Compound, Symmetry, Case, Method, Result
Ca2InO6Ru, "C2/m, no. 12", -, "r2SCAN, with HSE06's ε∞", ε(0) 26.2
HfTi2N2, Immm, -, r2SCAN+DMFT at 600 K with no U on the anions, ratio of DMFT to DFT optical spectral weight up to 0.5 eV 97 %; DMFT-calculated visible light transmission (VLT) through a 10 nm layer 23.6 %; solar absorptance αs of the smooth metallic surface (DMFT) 46 %; α(633 nm) from DMFT 58.6 per μm; R(633 nm) from DMFT 52 %; Eg from paramagnetic DMFT optics 0.0 eV
HfReSi, P-62m, -, r2SCAN meta-GGA, spin polarization of the current (negative for minority spin) 0.00 %; smallest principal value of the plasma frequency tensor 1.80 eV; largest principal plasma frequency 3.19 eV; resistivity–mean free path product 36.5 10⁻¹⁶ Ω m²; ρ × λ (best axis) 20.1 10⁻¹⁶ Ω m²; product of bulk resistivity and mean free path along the least favourable axis 61.3 10⁻¹⁶ Ω m²
As2CaRu2, "I4/mmm, no. 139", -, r2SCAN meta-GGA, enthalpy of formation -0.74 eV/atom
ordered Mg0.75Hg0.25Te, "I-42m, no. 121", "temperature: 900, bands: hse06, carriers: holes, doping: 19", "AMSET without the carriers' screening of phonons (r2SCAN's bands fitted to HSE06's, with spin-orbit coupling)", "AMSET thermopower at 900 K for 10¹⁹ cm⁻³ hole doping 475 μV K⁻¹; peak thermoelectric power factor (PF) for holes calculated with AMSET at 900 K 8.8 μW/(cm K²); (S²σ)_max for hole doping along the highest-PF axis (AMSET, T = 900 K) 9.0 μW/(cm K²); best-to-worst-axis S²σ ratio at 900 K from AMSET, at the hole concentration that maximises the best-axis S²σ 1.1; peak p-type ZT at 900 K with an assumed lattice thermal conductivity 0.58"
ZrTi3As4, P3m1, -, r2SCAN meta-GGA, "λ⟨ω²⟩ (r2SCAN, with any SOC correction) 120 meV²; logarithmic average phonon frequency ω_log 20.9 meV"
Cu6Zr5, "Cmmm, no. 65", (111)-oriented surface, r2SCAN meta-GGA, surface energy 1.68 J/m^2
Cu2S3SiTeZn, "P1, no. 1", -, r2SCAN meta-GGA, D_calc 4.65 g/cm³; energy relative to the most stable decomposition products 48 meV per atom; cohesive energy 3.65 eV/atom